Computed values

Calculations on tetragonal CaF2 (calcium fluoride) [#136] (at 2.5 GPa) with rSCAN yield a calculated smallest valence-to-conduction band gap at the same k-point of 7.703 eV. When CaF2 (fluorite, Fm-3m) at ambient pressure is measured, the smallest direct gap is 11.7 eV (single crystal, Γ15-Γ1 interband transition, above exciton peak, reflection spectra).

Calculations on hexagonal CrNa8O6 [#185] with PBE+U yield a formation energy of -1.7 eV atom⁻¹.